Simulation summary

Crystal	System	Method	Remark	Result
clean (001)-oriented C54 TiSi2 surface	Br atom (in Br2Si; bonded to Si, and to Ti of the surface; one of 2 alike) of reacted SiBr4 (split into Br2Si (on Si and Ti) and 2 × Br (on Ti)), adsorbed at an areal density of 0.64/nm²	r2SCAN ΔSCF on r2SCAN+rVV10 geometries	not checked against measurements; the thin slab distorts; the surface is metastable, as it has a lower form; other products may be lower	ΔBE(Br 3d5/2) vs. Br bonded to Si in SiBr4(g) (adsorbate-free surface work function Φ added) -3.26 eV; Br 3d5/2 BE shift, initial-state part (adsorbate-free surface WF added, reference: Br bonded to Si in gas-phase SiBr4) -0.56 eV; Br 3d5/2 BE shift due to final-state effects, referenced to Br bound to Si in SiBr4 vapor (WF of the adsorbate-free surface added to the BE) -2.70 eV
Pt(111) (clean surface)	Br atom (bonded to 3 Pt of the surface) of reacted HBr (split into Br (on Pt) and H (on Pt)), adsorbed at an areal density of 0.94/nm²	RPBE ΔSCF on r2SCAN+rVV10 geometries	not checked against measurements; other products may be lower	ΔBE(Br 3d5/2) vs. Br bonded to H in HBr(g) (adsorbate-free surface work function Φ added) -2.76 eV
bare Cu2O(111) surface	Br atom (bonded to Cu of the surface) of reacted HBr (split into Br (on Cu) and H (on O)), adsorbed at an areal density of 0.81/nm²	HSE06 ΔSCF on r2SCAN+rVV10 geometries	not checked against measurements; another termination may be more stable; the surface is metastable, as it has a lower form; includes a rearrangement of the slab; other products may be lower	Br 3d5/2 binding energy shift relative to Br bonded to H in gas-phase HBr -3.89 eV
bare monoclinic-phase ZrO2 (-111) substrate	Br atom (bonded to 2 Zr of the surface) of reacted SiBr4 (split into Br3Si (on O and Zr) and Br (on Zr)), adsorbed at an areal density of 0.75/nm²	PBEsol ΔSCF on r2SCAN+rVV10 geometries	not checked against measurements; other products may be lower	Br 3d5/2 binding energy shift relative to Br bonded to Si in gas-phase SiBr4 -3.04 eV